indium gallium zinc oxide in #10, complex of antisite Zn on the Ga sublattice and antisite Zn on the Ga sublattice (Zn_{Ga}–Zn_{Ga}), Ga and Zn ordered in rows, charge -1, spin 1/2, about Cs symmetry, nucleus: Zn with 4 O at 1.96 to 2.04 Å, part of the defect, 2.04 Å from the atom with the most spin, mean of 2 alike / DD-PBE0 on HSE06 geometries / quadrupole coupling constant of ⁶⁷Zn: 13.6 MHz / Voronoi spin population of the atom: -0.003 electrons
amorphous SiO2 with 4.1 OH per nm², reaction [C6H5O3P]H* + MoCl5 → [C6H5O3P]MoCl4* + HCl at a full inhibitor layer of phenylphosphonic acid (bound by PhPO3H2 + OH* → PC6H6O3* + H2O; 3.4 per nm²), 1.45 nm² cell, gas at 10 Pa / transition-state theory on r2SCAN+rVV10 (remark: not checked against measurements; a chelated product may be lower; from a constrained structure, not a true saddle; one patch of a glass that a learned potential made; the products lie above the transition state; the slab has a lower form; with estimated vibrations) / log10(net TOF / s⁻¹) at 250 °C, without competing reactions: -5.7 / log10(net TOF / s⁻¹) at 400 °C, without competing reactions: -4.1 / log10(net TOF / s⁻¹) at 550 °C, without competing reactions: -3.0
hydroxylated (001) face of monoclinic-phase HfO2 bearing 7.6 bridging OH groups per square nanometer, C atom (in C6H16HfN2; bonded to 2 H, N and C; one of 2 alike) of the adsorbed product of the step O-H* + O-Hf(NEtMe)3* → (O)2Hf(NEtMe)2* + HNEtMe (earlier: Hf(NEtMe)4 binds at O-H and loses NEtMe as HNEtMe), surface coverage 0.95 nm⁻² / r2SCAN ΔSCF on r2SCAN+rVV10 geometries (remark: its lab check passed, but had no case like this; the product may have lower forms) / C 1s core-electron binding energy (CEBE) from the adsorbate-free substrate's vacuum level on a scale anchored to one measured line: 290.73 eV